NaScSe<sub>2</sub> in P3m1, on the lattice of CuScSe2 by HSEsol -> calculated smallest direct gap 3.075 eV, hole mass (harmonic mean over directions) 0.770 m_e
C<sub>6</sub>H<sub>16</sub>O<sub>14</sub> in P-1, at 1 GPa by evGW0@r²SCAN -> calculated smallest direct gap 8.629 eV
LiGeNO in Pmmn, on the lattice of LiSnNO by PBE0-1/3 -> calculated smallest direct gap 3.180 eV
gallium trichloride (GaCl<sub>3</sub>) in P2<sub>1</sub>/c, at 8 GPa by DD-r²SCANH -> calculated smallest direct gap 5.666 eV
Sn<sub>3</sub>Br<sub>8</sub> in P2<sub>1</sub>/c by HSE06 -> calculated smallest direct gap 1.863 eV
sulfur trioxide (SO<sub>3</sub>) in P2<sub>1</sub>/c, -2% uniaxial strain along [001] by HSE06+D3(BJ) -> calculated smallest direct gap 7.563 eV
CsNa2Sb in Fm-3m by HSEsol -> calculated smallest direct gap 1.420 eV, hole mass (harmonic mean over directions) 0.249 m_e
CsScO<sub>2</sub> in R-3m by r²SCAN0 -> calculated smallest direct gap 5.171 eV
TiRuAl<sub>2</sub> in F-43m, +2.25% biaxial strain in the (111) plane by r2SCAN -> calculated smallest direct gap 0.530 eV
Nb<sub>2</sub>MoO<sub>8</sub> in Cmm2, +2% biaxial strain in the (001) plane by r2SCAN -> calculated smallest direct gap 1.889 eV
bismuth oxytelluride (Bi<sub>2</sub>O<sub>2</sub>Te) in I4/mmm by r2SCAN (remark: doubtful: the gap is so narrow that the bands may be crossed or inverted) -> calculated smallest direct gap 1.409 eV
germanium tetrabromide (GeBr<sub>4</sub>) in C2/c, at 8 GPa by HSE12s -> calculated smallest direct gap 4.037 eV
perovskite potassium zinc fluoride, +2.4% biaxial strain in the (110) plane, other dimensions held by r2SCAN -> calculated smallest direct gap 6.110 eV
MoWN4 in P-6m2, +1% biaxial strain in the (11-20) plane by HSE06 -> calculated smallest direct gap 1.348 eV, hole mass (harmonic mean over directions) 0.370 m_e, energy relative to the unstrained cell 5.180 meV/atom, mean in-plane stress, positive in tension 9.081 GPa
Pb<sub>3</sub>SnS<sub>4</sub> in C2/c, -1% uniaxial strain along [001] by HSE06 -> calculated smallest direct gap 0.422 eV, energy relative to the unstrained cell 0.563 meV/atom, uniaxial stress, positive in tension -0.694 GPa
rhombohedral sulfur in R-3, -2.25% biaxial strain in the (11-20) plane, other dimensions held by HSE06+D3 -> calculated smallest direct gap 3.430 eV, median energy of the optical transitions 8.377 eV
HfPtS<sub>3</sub>Te in P3m1, +3% uniaxial strain along [0001] by HSE12s -> calculated smallest direct gap 1.635 eV, median energy of the optical transitions 3.702 eV
RbSeO<sub>2</sub>F in P2<sub>1</sub>/m, +1.6% biaxial strain in the (001) plane by HSE03 -> calculated smallest direct gap 4.961 eV
CsTaAs<sub>2</sub>O<sub>8</sub> in C2/m, -0.5% biaxial strain in the (010) plane by HSE06 -> calculated smallest direct gap 5.037 eV, energy relative to the unstrained cell 0.265 meV/atom, mean in-plane stress, positive in tension -0.194 GPa
C4H5N3O2 in P1, at 3 GPa by HSE06+D3 -> calculated smallest direct gap 3.039 eV
Sr<sub>2</sub>Ca<sub>2</sub>Sb<sub>2</sub>S in I4/mmm, +2.25% shear strain between [001] and [110] by r2SCAN -> calculated smallest direct gap 1.463 eV
Be<sub>3</sub>HgS<sub>4</sub> in P-43m, on the lattice of Be3HgSe4 by HLE17 -> calculated smallest direct gap 2.687 eV
zinc telluride (ZnTe) in R-3m by LDA -> calculated smallest direct gap 0.710 eV; vs measured: ZnTe (zincblende, F-43m): band gap 2.3 eV
RuAl2 in Fddd, +3.6% uniaxial strain along [010] by TPSS (remark: doubtful: the gap is so narrow that the bands may be crossed or inverted) -> calculated smallest direct gap 1.219 eV
LaCu2BiO2Se2 in P4mm by HISS -> calculated smallest direct gap 1.584 eV
Sr<sub>2</sub>MgBN<sub>3</sub> in P4/mmm by sX-LDA -> calculated smallest direct gap 1.109 eV
FrK<sub>2</sub>AgAu<sub>2</sub>Bi<sub>2</sub> in C2/m by HSE06 -> calculated smallest direct gap 1.341 eV
Al7P2As3Sb2 in R3m by HSE06 -> calculated smallest direct gap 1.207 eV
K<sub>2</sub>Sb<sub>2</sub>SSe<sub>3</sub> in P1, at 4 GPa by mBJ -> calculated smallest direct gap 1.590 eV
lithium cyanide (LiCN) in Pnma by r²SCAN0 -> calculated smallest direct gap 8.453 eV
C<sub>6</sub>H<sub>2</sub>F<sub>4</sub>O<sub>2</sub> in P2<sub>1</sub>/c, at 1.5 GPa by HSE06+D3 -> calculated smallest direct gap 4.351 eV
BaScCuTe2Se in Cmc21 by HSE06 -> calculated smallest direct gap 1.235 eV